First-principles data

With one-shot HSE06 on r2SCAN+rVV10 orbitals and geometries, we obtain for a free-standing (111) film of 5 cation layers cut from polar orthorhombic (Pca21) ZrO2 (polar axis c, with 1 × (O replaced by N on the positive face and H⁺ added on the negative face) per 46 Å² cell) (remark: not checked against measurements; sensitive to the arrangement of H; the k-mesh can miss a band edge) an ionisation energy E_I on the P+ side of 7.32 eV, an IP (P⁻ surface) of 6.91 eV, an E_vac − E_CBM at the positive polar face of 2.05 eV, a P− surface electron affinity of 1.64 eV and a calculated bandgap (counting any surface states) of 5.26 eV.